Computed values

Formula, System, Method, Calculated initial band gap E_g of the thin slab with its surface states [eV], E_HOMO − E_vac of the slab before the reaction step [eV], Lowest unoccupied energy level of the starting slab with respect to vacuum [eV], Calculated thin-slab E_g at the TS including surface states [eV], Calculated electronic gap of the thin slab model with its surface states following the reaction and release of any volatile product [eV], "Highest occupied orbital energy E_HOMO of the reacted slab (vacuum level at zero, any gaseous product desorbed) [eV]"
α-cristobalite SiO2(101) with 4.9 single silanols per nm², "reaction O-Ti(OEt)3* + H2O → O-Ti(OH)(OEt)2* + EtOH (co-reactant's ligand exchange; following O-H* + Ti(OEt)4 → O-Ti(OEt)3* + EtOH; the grafted Ti is bonded to one O of the surface), 1.63 nm² cell", HSE06-D3(BJ)//r2SCAN+rVV10, 5.83, -7.62, -1.79, 5.71, 6.32, -8.02